Calculated properties

Calculations on D022 vanadium trialuminide (I4/mmm, tetragonal) with r2SCAN meta-GGA yield a cell volume per atom of 14.4 Å³/atom.
Calculations on NiO (Fm-3m) with r²SCAN+rVV10 yield a cell length a of 4.150 Å. In experiments on it, a = 4.173 Å (NaCl type (B1)).